Computed values

Formula	Symmetry	Case	Method	Remark	Substitutional energy [eV]
CePdGa6	P4/mmm	Li substituting for Ga (next to 5 Ga), 1 in 24	DFT-PBEsol	-	0.33
tetragonal Pt3Se4	I4_1/amd	point defect Sb(Pt) (6-fold site), on 1 of 12 sublattice sites	DFT-r2SCAN	doubtful: it includes the strain energy of another functional's geometry	1.19
trigonal Hf2Zr2SSe7	P3m1	point defect Te(Se) (site 2 of 7), on 1 of 28 sublattice sites	HSE06+D3(BJ)	doubtful: it includes the strain energy of another functional's geometry	0.84
Ta2GeO6	Cc	Se substituting for O (site 4 of 6), 1 in 24	TM	doubtful: it includes the strain energy of another functional's geometry	6.06
trigonal Ge3Si	P3m1	point defect Bi(Si) (site 1 of 4), on 1 of 12 sublattice sites	DFT-r2SCAN	-	1.32
Sn3Ge4Si5	Pm	As substituting for Ge (next to 2 Ge and 2 Si), 1 in 8	DFT-PBEsol	-	0.37
monoclinic lutetium vanadate (LuVO4)	C2/c	point defect Bi(V), on 1 of 4 sublattice sites	vdW-DF-cx	doubtful: it includes the strain energy of another functional's geometry	7.45
rock-salt gallium(III) nitride	-	point defect Ir(Ga), on 1 of 27 sublattice sites	DFT-r2SCAN	-	2.42
orthorhombic vanadia	Pmmn	point defect Bi(V), on 1 of 8 sublattice sites	DFT-PBEsol	-	6.74
orthorhombic SnGe2Si5	Pmm2	point defect Ga(Ge) (site 2 of 2), on 1 of 8 sublattice sites	r²SCAN+rVV10	-	0.44
TiHf2C2N	P3m1	P substituting for C (next to 3 Hf and 3 Ti), 1 in 8	PET-OMat-S (machine-learned potential)	-	0.86
monoclinic Zn5S2SeTe2	Cm	point defect I(S) (site 1 of 2), on 1 of 6 sublattice sites	DFT-HSE06	doubtful: it includes the strain energy of another functional's geometry	2.34
rhombohedral Hf3WAl8	R3m	point defect Sn(Al) (site 2 of 4), on 1 of 32 sublattice sites	DFT-PBEsol	-	1.37
tetragonal BaCu2O2	I4_1/amd	point defect Re(Cu), on 1 of 12 sublattice sites	r²SCAN+D3(BJ)	-	3.00
monoclinic AgCu2	Cm	point defect Co(Cu) (site 3 of 6), on 1 of 24 sublattice sites	vdW-DF2	doubtful: it includes the strain energy of another functional's geometry	0.56
tetragonal cobalt distannide (CoSn2)	I4/mcm	point defect Ta(Sn), on 1 of 16 sublattice sites	DFT-r2SCAN	-	0.15